1. non-crystalline InGaZnO$_{4}$ formed by cooling at 270 kelvin per picosecond, In atom (bonded to 5 O; to 6 O without the defect; 2.36 Å from the defect) at an O vacancy (charge 0; the missing O was bonded to 1 In, 1 Ga and 1 Zn; nearest metals Zn at 1.3 Å, Ga at 2.0 Å, In at 2.4 Å, Ga at 3.2 Å and Ga at 3.5 Å): LAK on r²SCAN geometries (remark: such values missed their lab check, which had only other elements; a learned potential made the glass) quadrupole coupling C_Q of ¹¹⁵In 209 MHz
2. reaction Ti(cyclo[CCHCHCHCH])Cl3* → TiCl3* + cyclo[CCHCHCHCH]* on Si-terminated C54-TiSi2(111): harmonic transition-state theory on optB88-vdW//rev-vdW-DF2 (remark: the same calculation in rev-vdW-DF2 missed its lab check on barriers) log10 of the forward rate constant in s⁻¹ (200 °C) 1.0, log10 of the forward rate constant in s⁻¹ (300 °C) 3.1, log10 of the forward rate constant in s⁻¹ (400 °C) 4.6
3. P42/nmc tetragonal HfO$_{2}$, Bi on 6.25% of cation sites, compensating O vacancies on 1.56% of O sites, zero pressure, one Hf$_{30}$Bi$_{2}$O$_{63}$ SQS: r²SCAN (remark: the same calculation in r2SCAN+rVV10 missed its lab check; the tetragonal cell is distorted, and is tetragonal only on average) energy relative to the polar Pca21 phase 44.8 meV per formula unit
4. bare copper(111), reaction [C12H28NSi]* + Hf(NMe2)4 → NMe2* + [C12H28NSi]Hf(NMe2)3* (Hf(NMe2)4 = tetrakis(dimethylamido)hafnium) at a full inhibitor layer of (dimethylamino)dimethyl(octyl)silane (bound by SiMe2(nOct)(NMe2) → SiC12H28N* + ½ H2; 1.3 per nm²), surface cell area 1.48 nm²: rev-vdW-DF2//r²SCAN+rVV10 (remark: not checked against measurements) reaction energy (from the separated reactants to the adsorbed products) 0.53 eV